Computed values

compound	symmetry	theory	shear modulus [GPa]	Young's modulus [GPa]
Ni$_9$Mg$_5$P$_7$	P$\bar{6}$	DFT-r2SCAN	62	163
MoSc$_2$O$_6$	P4$_2$/mnm	r2SCAN+U	90	234
Al$_4$CoLu$_2$Si$_2$	I4/mmm	DFT-r2SCAN	77	186
Hf$_4$ScN$_4$	I4/m	DFT-r2SCAN	140	347
Gd8Al7SiO24	P-1	DFT-r2SCAN	122	305
TaP2	C2/m	DFT-r2SCAN	122	297
Li3Cd3Sn	P63/m	DFT-r2SCAN	24	60
Bi$_6$Rh$_7$Ca$_4$	Im$\bar{3}$m	DFT-r2SCAN	53	134
Mn2FeCoP2	Pmc21	DFT-r2SCAN	99	246
Ga$_2$RuNi	P4/mmm	DFT-r2SCAN	89	233
Ga$_8$Ag$_3$Y$_3$	Immm	DFT-PBEsol	53	132
Bi7MnV8O32	P1	DFT-r2SCAN	34	89
Cd$_4$Se$_3$S	Pmm2	r2SCAN+rVV10	15	41
La$_6$TeO$_{12}$	R$\bar{3}$	DFT-r2SCAN	54	143
Cu4SbP10	R3m	DFT-r2SCAN	53	131
Al$_4$ZrC$_4$	P$\bar{3}$m1	DFT-PBEsol	121	297
Ti2FePd9	P4/mmm	DFT-r2SCAN	86	224
Sc$_8$CN$_3$	R$\bar{3}$m	DFT-r2SCAN	61	152
Rh$_3$Pr$_2$Ge	R$\bar{3}$m	DFT-r2SCAN	44	118
SnBeAg$_2$Se$_4$	I$\bar{4}$	DFT-r2SCAN	17	48
Mo$_5$V	Cmmm	DFT (LDA)	122	319
Bi$_3$DyO$_6$	R$\bar{3}$	DFT-r2SCAN	33	83
Bi$_2$Rh$_2$Ba	P2$_1$/m	r2SCAN+rVV10	25	67
CrOBr	Pmmn	r2SCAN+rVV10	34	82
1T-SiTe$_2$	P$\bar{3}$m1	r2SCAN+D4	11	30
Bi3AlS6	Cmc21	r2SCAN+rVV10	20	54
Zr$_7$HfBa$_8$O$_{24}$	I4/mmm	DFT-r2SCAN	102	253
Hf2Co2Ga	P4/mbm	DFT-r2SCAN	60	159
Al$_{15}$MnSb$_{12}$As$_4$	R3m	r2SCAN+rVV10	26	68
Zr$_2$ScN$_3$	P$\bar{3}$m1	DFT-r2SCAN	169	412
TiBaTeO$_6$	P312	DFT-r2SCAN	41	108
FeGd$_3$O$_6$	Cmc2$_1$	DFT-r2SCAN	60	158